Simulation summary

Within r²SCAN, LaOSi (space group R-3m) is found to have a density of 5.01 g/cm³, an energy above the convex hull of competing phases of 20 meV/atom and an atomization energy per atom of 6.11 eV/atom.
Ag2AlInTe4 (space group I-4) was studied in revTPSS, where its density equals 5.62 g/cm³.
Within rev-vdW-DF2, KSrLa3Te10 (space group I4mm) is found to have a density of 6.09 g/cm³, an energy above the convex hull of competing phases of 11 meV/atom and a density of states at the Fermi level of 0.32 per eV per atom.
inverse spinel Ga2NiO4 (space group Imma) was studied in r²SCAN+U, where its density equals 6.16 g/cm³ and its energy above the convex hull of competing phases equals 6 meV/atom.